First-principles data

HSE06 run on HgCd4S5 (R3m), neutral S vacancy, S-rich finished: formation enthalpy = 1.82 eV
r2SCAN run on Nb2NiP (P21/m) finished: shear modulus G = 118 GPa, E-modulus = 302 GPa
r2SCAN run on Pt2Cd (No. 141) finished: shear modulus G = 57 GPa, E-modulus = 155 GPa
r2SCAN run on ZrMoP (No. 189) finished: E_f = -1.07 eV/atom
BEEF-vdW, on RPBE's structures run on Pd3Ge4 (R-3m), (10-11) surface, slab: large finished: adsorption energy ΔE_H calculated with the BEEF-vdW functional = -0.10 eV, CO adsorption energy (BEEF-vdW) = -0.411 eV, BEEF-vdW adsorption energy difference E_ads(H) − E_ads(CO) = 0.31 eV
the study of a defect in HSE06 (in r2SCAN+rVV10's lattice) run on RbBa4Sb3O (I4/mcm), La on Ba's site finished: E_A − E_VBM of the defect (HSE06) = 1.16 eV, deepest defect level from the nearest band edge (HSE06) = 0.40 eV, dopant donor level below the CBM (HSE06) = 0.40 eV
r2SCAN run on PtIn (P63/mmc) finished: E_f = -0.63 eV/atom
r2SCAN run on Mn3Al2B2(131) surface (No. 65) finished: work function φ = 4.38 eV
r2SCAN run on Ta2Se2S (No. 11) finished: B_0 = 84 GPa
r2SCANh run on Ag24TaP7Se32 (No. 8) finished: atomic volume = 24.9 Å³/atom
r2SCAN run on BiPd2Te2(0001) surface (No. 194) finished: surface energy γ = 0.14 J m⁻²
HSE06 run on Ca3SnSe4 (No. 123) finished: calculated energy gap = 0.70 eV
r2SCAN+rVV10 run on half-Heusler TiNiSb(110) surface finished: work function φ = 4.41 eV
PBEsol run on MnPt11Ge24 (P2/m) finished: magnetic moment = 0.00 μB per atom
r2SCAN+rVV10 run on Ag2MgGeSe4 (Pc) finished: atomic volume = 25.4 Å³/atom
r2SCAN+rVV10 run on In3Te2Se2 (R-3m) finished: E_f = -0.50 eV/atom